β-SiC by PW91 (remark: doubtful: it includes the strain energy of another functional's geometry) → E − E(Cm) -628.5 meV atom⁻¹